DFT results

With OFR2, we obtain for Sc4NbTe4 (C2/m) (on the lattice of Sc4SbTe4) a calculated energy gap of 0.00 eV.
With DFT-PBEsol, we obtain for YZn2AlGa (F222) a density of states N(E) averaged over approximately E_F ± 0.4 eV of 0.250 states/eV per atom, a maximum zone-centre phonon frequency ω_max of the modelled cell of 305.8 cm^-1 and a formation energy referenced to the I4/mmm phases of YZn2Ga2 and YZn2Al2 of -3.468 meV/atom.
Calculations on Mg4Pt3AuSb4 (P-43m) with DFT-r2SCAN yield a mean atomic volume of 21.1 Å^3/atom.
Calculations on Sr2Au2MgO2Se2 (I4/mmm) with r²SCAN+D3(BJ)-ATM yield an electron effective mass m* of 0.15 m₀.
Calculations on Li3Sc3Ag3Al2Ga (Imm2) (-0.5% biaxial strain in the (001) plane) with DFT (LDA) yield a calculated energy gap of 0.00 eV.
With r²SCAN+SOC, we obtain for Ir3Ga2Al (P4/mmm) a mean atomic volume of 13.7 Å^3/atom.
Calculations on Rh7Ga (Fm-3m) (+1.6% uniaxial strain along [001]) with DFT-r2SCAN yield a density of states N(E) averaged over approximately E_F ± 0.2 eV of 1.017 states/eV per atom, a total energy per atom referenced to zero strain of 2.848 meV/atom and a uniaxial tensile stress (negative in compression) of 4.089 GPa.
Calculations on Ca2SeF2 (P-3m1) with evGW0@r²SCAN yield a calculated energy gap of 4.86 eV.
With BLYP+SOC, we obtain for FeNi5 (P4/mmm) a density of states N(E) averaged over approximately E_F ± 0.2 eV of 1.259 states/eV per atom, a maximum local spin moment of 2.565 μB and a highest atom-resolved orbital moment m_L in absolute value of 0.056 μB.
Calculations on Cd3Se2Te (Imm2) with DFT-HSE06 (remark: without LO-TO splitting) yield a highest optical phonon frequency at Γ of 182 cm^-1.
Calculations on Sb4Se4I3Cl (Cm) with rVV10 yield an electron effective mass m* of 0.25 m₀.
With DFT-r2SCAN, we obtain for Cs2NaLiZn2O4 (Cm) an average distance from the Cs site to the atoms in its nearest-neighbour shell of 3.295 Å.